CuAgIn5 in I4mm, No. 107 by HSE → E_form 0.0 eV/atom